{"formula": "diamond(111) surface terminated by one H atom on every top-layer C atom", "case": "reaction C-H* + ZnEt2 → C-ZnEt* + C2H6 (ligand exchange on a hydrogen-ended surface), 0.88 nm² surface cell", "xc": "r²SCAN+rVV10", "remark": "not checked against measurements", "ΔE‡ (from the adsorbed state) [eV]": 2.62, "transition-state energy relative to the separated reactants [eV]": 2.15, "energy barrier of the reverse surface reaction, from adsorbed products [eV]": 2.63, "energetic span of the reaction path, desorption included (largest rise from any state to a later one) [eV]": 2.62}
{"formula": "V_O defect in amorphous In-Ga-Zn oxide, In/Ga/Zn = 2/3/1", "case": "averaged across sites", "xc": "HSE06 (relaxed in HSE06)", "remark": "a learned potential made the glass; not checked against measurements; the RPA puts such levels lower in energy; some of its traps are shallow in r2SCAN, and may ionise in a larger cell", "transition level (2+/0) below Ec [eV]": -0.04}